With HSE06, we obtain for AgScSnS3 (Cmcm) a calculated band gap of 1.6 eV.
With r2SCAN+rVV10, we obtain for C26H26O8 (P-1) a calculated band gap of 2.9 eV.
Calculations on ZnNiF4 (Cmmm) with HSE06 yield a calculated band gap of 5.8 eV.
With HSE06, we obtain for CsLu2F8 (Cmmm) a calculated band gap of 3.5 eV.
Calculations on Sr2CaPuO6 (P21/c) with r2SCAN+U yield a calculated band gap of 1.3 eV.
With HSE06, we obtain for Y2Ag2GeSi (P-6m2) a calculated band gap of 0.0 eV.
Calculations on Ta5Nb2V (Pbam) with r2SCAN yield a calculated band gap of 0.0 eV.
Calculations on TbCo12B6 (R-3m) with r2SCAN (remark: 4f levels left out) yield a calculated band gap of 0.0 eV.
With r2SCAN, we obtain for SrLaScO4 (Cmc21) a calculated band gap of 4.2 eV.
With HSE06, we obtain for CsBeH3 (C2/m) a calculated band gap of 5.2 eV.
Calculations on Pm3AuO6 (P-1) with HSE06 (remark: 4f levels left out) yield a calculated band gap of 3.5 eV.
With HSE06, we obtain for VI2Br (Amm2) a calculated band gap of 1.8 eV.
With HSE06, we obtain for Lu2Se3 (Fddd) a calculated band gap of 2.0 eV.
With r2SCAN, we obtain for Ca2LaZn (P4mm) a calculated band gap of 0.0 eV.
Calculations on TiPd6In5 (Cmmm) with r2SCAN yield a calculated band gap of 0.0 eV.
Calculations on KAgBiCl5 (C2/c) with HSE06 yield a calculated band gap of 3.9 eV.
Calculations on β-PtI2 with HSE06 yield a calculated band gap of 2.0 eV.
With HSE06, we obtain for C12H10Cl2N2S2 (P21/c) a calculated band gap of 3.6 eV.
With r2SCAN, we obtain for Na4NpTa3N8 (R-3m) a calculated band gap of 0.0 eV.
With HSE06, we obtain for Cs2SeBr4Cl2 (I4/mmm) a calculated band gap of 2.5 eV.
With r2SCAN, we obtain for MgNi2Si2 (I4/mmm) a calculated band gap of 0.0 eV.
With r2SCAN, we obtain for Ho4Zr3O12 (P-1) (remark: 4f levels left out) a calculated band gap of 4.7 eV.
Calculations on Tl3ScPu3S8 (R-3m) with HSE06 yield a calculated band gap of 0.0 eV.
Calculations on MgAgSn2 (P4/mmm) with r2SCAN yield a calculated band gap of 0.0 eV.
Calculations on Sr3GaN3 (R3m) with HSE06 yield a calculated band gap of 1.9 eV.
Calculations on Fe2CoRhP2 (Pmc21) with HSE06 yield a calculated band gap of 0.0 eV.
Calculations on AgCuZnF6 (P-31c) with r2SCAN yield a calculated band gap of 0.4 eV.
Calculations on Gd2Pd2O7 pyrochlore with HSE06 yield a calculated band gap of 2.4 eV.
With GW (G0W0 from r2SCAN), we obtain for Cd5TeS4 (I-4m2) a calculated band gap of 1.7 eV. As measured, CdS0.8Te0.2 (alloy, wurtzite, P63mc) has an optical gap of 2.0 eV (film, direct allowed transition, optical transmission).
Calculations on AcBiV2O8 (I-4m2) with HSE06 yield a calculated band gap of 4.6 eV.
With HSE06, we obtain for Pb2TeO5 (C2/c) a calculated band gap of 3.4 eV.
Calculations on KCaLaH6 (P-6) with HSE06 yield a calculated band gap of 4.1 eV.